First-principles data

formula & symmetry & case & theory & remark & result \\
\hline
InAl3Sb4 & I-42m & +2% biaxial strain in the (100) plane & HSE06 & - & theoretical Eg (direct) 1.394 eV \\
W2CrSi2C5 & #156 & - & PBEsol+SOC & - & average DOS within approximately ±0.2 eV of the Fermi level 0.424 states/eV per atom; largest local spin magnetic moment μ_spin 1.391 μ_B; maximum on-site orbital magnetic moment (absolute value) 0.043 μ_B \\
InAlS3 & Cc & - & LDA & - & E_f -0.93 eV/atom \\
HfGaSe & #129 & - & r2SCAN & - & a 3.655 Å; lattice constant c 8.469 Å; crystal density 9.603 g cm⁻³; mean nearest-neighbour distance 2.696 Å \\
NaScAg2Cl6 & #146 & (0001)-plane biaxial strain: -0.75% & r²SCAN+D3(BJ)-ATM & - & mean high-frequency relative permittivity 3.437; mean long-wavelength refractive index 1.854; extraordinary minus ordinary refractive index -0.033 \\
Na2Be2PAs & #187 & - & HSE06 & - & theoretical Eg (direct) 2.225 eV \\
Hf2SnNbO8 & Cmm2 & - & LAK & doubtful: it includes the strain energy of another functional's geometry & E_f -3.14 eV/atom \\
Cu3CdZn2O6 & #156 & - & r2SCAN & - & E_f -0.96 eV/atom \\